DFT results

Q: What does r²SCAN+U give for CoInTeO6 in P312?
A: The vibrational free energy (50 K) is 78 meV/atom, the vibrational free energy (100 K) is 77 meV/atom, the vibrational free energy (200 K) is 71 meV/atom, the vibrational free energy (298 K) is 58 meV/atom, the vibrational free energy (600 K) is -15 meV/atom and the vibrational free energy (1000 K) is -166 meV/atom.

Q: What does HSE06 + SOC give for electrons in CsPbF3 in R3c?
A: The highest power factor over relaxation time (300 K) is 3.3 ×10¹⁰ W/(m K² s), the highest power factor over relaxation time (600 K) is 8.1 ×10¹⁰ W/(m K² s) and the highest power factor over relaxation time (900 K) is 14 ×10¹⁰ W/(m K² s).

Task: estimate the r²SCAN result for GaGeLiO$_4$ in R-3 (for T = 300 K).
Answer: frequency below which heat is carried in 100 nm grains (50%) 61 cm-1 and frequency below which heat is carried in 100 nm grains (90%) 184 cm-1

Task: estimate the r²SCAN result for MgMoO$_4$·H$_2$O in P-1.
Answer: mean on site force constant (Mg) 154 N/m, mean on site force constant (Mo) 995 N/m, mean on site force constant (O) 337 N/m and mean on site force constant (H) 279 N/m